First-principles data

## 3R-moly disulfide [R3m, No. 160], ultrathin sheet, 2 monolayers
DFT (LDA) results
calculated lowest direct band-gap energy E$_{dir}$: 1.640 eV

## rutile hafnium(IV) oxide [P4$_2$/mnm, No. 136]
AM05 results
calculated lowest direct band-gap energy E$_{dir}$: 3.919 eV
observed: HfO2 (phase not stated): smallest direct gap 5.9 eV

## Sn$_3$Se$_2$S$_4$ [P$\bar{1}$, No. 2]
HSE06@PBE results
calculated lowest direct band-gap energy E$_{dir}$: 2.016 eV

## vacancy-ordered double perovskite dicesium tin hexaiodide, (111) facet, 13.3 Å thick film
DFT (r2SCAN) results
calculated lowest direct band-gap energy E$_{dir}$: 0.718 eV